Computed values

DFT-r2SCAN run on ScRh3C [Pm-3m] finished: bulk modulus = 231 GPa
DFT-PBEsol run on wolframite-type ScNbO4 finished: bulk modulus = 174 GPa
DFT-PBEsol run on Fr2AgInCl6 [Fm-3m] finished: bulk modulus = 32 GPa
PET-OMat-S+D3(BJ) (machine-learned potential) run on CaMgVI6 [P312] finished: bulk modulus = 17 GPa
DFT-PBEsol run on Cs5AuCl4 [I4/mmm] finished: bulk modulus = 14 GPa
DFT-r2SCAN run on InGaAl2N4 [Cm] finished: bulk modulus = 185 GPa
DFT-PBEsol run on CrVO4-type GaPO4 finished: bulk modulus = 114 GPa
DFT-PBEsol run on Ti3Nb3Si4 [Amm2] finished: bulk modulus = 179 GPa
DFT-HSE06 run on ZnInGaHfN4 [Pm] finished: bulk modulus = 154 GPa
DFT-PBEsol run on Ba4SbTe2I [I4/mmm] finished: bulk modulus = 29 GPa
SevenNet-l3i5 (machine-learned potential) run on Sn2PbO6 [Cm] finished: bulk modulus = 98 GPa
DFT-PBEsol run on Na3TeO4Cl [P-43m] finished: bulk modulus = 34 GPa
MACE-MPA-0 (machine-learned potential) run on Sc6YBiO12 [R-3] finished: bulk modulus = 141 GPa
DFT-PBEsol run on KNa2Bi [Fm-3m], using the KNa2Sb cell parameters finished: bulk modulus = 23 GPa
MACE-MPA-0 (machine-learned potential) run on Hf3TaTi6Ir2 [R3m] finished: bulk modulus = 148 GPa
DFT-PBEsol run on CuNb2S5O [P1] finished: bulk modulus = 44 GPa